Computed values

formula, system, theory, remark, result
the reaction Ru(C2H5)Cp(CO)2* → RuCp(CO)2* + C2H5* on Ru(0001) precovered with 3.1 C2H5 per nm², 1.59 nm² cell, optB88-vdW//rev-vdW-DF2, "the same calculation in rev-vdW-DF2 missed its lab check on clean surfaces' barriers; the barrier may be too high, as the path starts above the reactants' lowest state", barrier height from the adsorbed reactant to the transition state 0.72 eV; transition-state energy relative to the gas-phase reactant -2.03 eV; difference in gas-referenced transition-state energy between the covered and clean surfaces (covered − clean) 0.12 eV
reaction MoH2Cp2* → MoHCp2* + H* on Mo(321), -, r2SCAN+rVV10//rev-vdW-DF2, "the same calculation in rev-vdW-DF2 missed its lab check; the barrier may be too low, as DFT didn't follow the whole path; it probably has a faster way to split", barrier height from the adsorbed reactant to the transition state 0.06 eV; transition-state energy relative to the gas-phase reactant -5.00 eV